Calculated properties

Within r²SCAN+rVV10, Li8Sb3 (Immm) is found to have a ρ_calc of 3.40 g/cc, an E_compound − E_competing phases of 25 meV atom⁻¹, a cohesive energy of 2.63 eV per atom and a D(E_F) of 0.29 per eV per atom.
CdGa2I8 (P-3, no. 147) was studied in rev-vdW-DF2, where its formation energy from the elements equals -0.43 eV per atom.
Within r²SCAN+rVV10, Tl2Cu2ThTe4 (C2/m, no. 12) is found to have a ρ_calc of 7.90 g/cc, an E_compound − E_competing phases of 15 meV atom⁻¹ and a cohesive energy of 3.89 eV per atom.
Mn2ZnGa (I4/mmm) was studied in r2SCAN meta-GGA, where its formation energy from the elements equals -0.16 eV per atom.
Within r²SCAN+rVV10, BaCuGa3 (I4mm, no. 107) is found to have a net magnetization of 0.00 Bohr magnetons per atom.
Within r²SCAN+rVV10, RbBiTi2O6 (P4/mmm, no. 123) (remark: without LO-TO splitting) is found to have a top zone-centre optical mode of 1009 cm⁻¹.
Within r²SCAN+rVV10, averaged at 300 K, Na2CrAs (Cmcm, no. 63) is found to have an average hole effective mass of 0.98 m0.
Within DFT (PBEsol), LiYZn4 (Cmmm, no. 65) is found to have a ρ_calc of 6.07 g/cc and a D(E_F) of 0.42 per eV per atom.
Y2Mo3Si4 (P21/c, no. 14) was studied in r2SCAN meta-GGA, where its ρ_calc equals 6.36 g/cc, its E_compound − E_competing phases equals 7 meV atom⁻¹, its cohesive energy equals 5.55 eV per atom and its D(E_F) equals 0.32 per eV per atom.
KBN (P-6) was studied in r2SCAN meta-GGA, where its volume equals 30.1 Å³/atom.
Within r2SCAN meta-GGA, LiPF6 (P21/c, no. 14) is found to have a high-frequency relative permittivity of 1.85.
Within r²SCAN, for the best-conducting or the mean polarisation, KLi2Pd2 (P4/nmm) is found to have an energy of the lowest-lying plasmon mode for the most conducting or the mean polarization of 6.63 eV.
Sc2ZrO5 (Cmcm, no. 63) was studied in r2SCAN meta-GGA (remark: without LO-TO splitting), where its top zone-centre optical mode equals 736 cm⁻¹.
K2LiNbO4 (P21, no. 4) was studied in DD-r²SCANH with spin-orbit coupling, where its DD-r²SCANH direct–fundamental gap difference E_g,dir − E_g equals 0.03 eV.
Within r2SCAN meta-GGA, CsMgF3 (P63/mmc, no. 194) is found to have a net magnetization of 0.00 Bohr magnetons per atom.
Mo3Se2S4 (Amm2) was studied in HSE06 hybrid DFT, where its calculated bandgap energy equals 1.79 eV.
Within r2SCAN meta-GGA, Sr2UN3Br (P63/mmc, no. 194) is found to have a calculated bandgap energy of 0.76 eV.
Within r2SCAN meta-GGA, LiZn2Ga (Fm-3m, no. 225) is found to have a ρ_calc of 5.94 g/cc, an E_compound − E_competing phases of 66 meV atom⁻¹, a cohesive energy of 1.98 eV per atom and a D(E_F) of 0.19 per eV per atom.
Bi2Al4O9 (Pbam, no. 55) was studied in r2SCAN meta-GGA, where its net magnetization equals 0.00 Bohr magnetons per atom.
Within rev-vdW-DF2, IBr2Cl (P21/m, no. 11) is found to have a ρ_calc of 4.12 g/cc and an E_compound − E_competing phases of 19 meV atom⁻¹.
Within r²SCAN+rVV10, Ag2HgTiS4 (I-4) is found to have a formation energy from the elements of -0.62 eV per atom.
Ta3ReTc2 (Cmmm, no. 65) was studied in r2SCAN meta-GGA, where its volume equals 16.0 Å³/atom.
Within r²SCAN+rVV10, Ba2ZrTe4 (Pbam) is found to have a calculated lowest direct bandgap of 0.58 eV.
Within HSE06 hybrid DFT, Rb2HgS2 (Pbam, no. 55) is found to have a calculated lowest direct bandgap of 3.20 eV.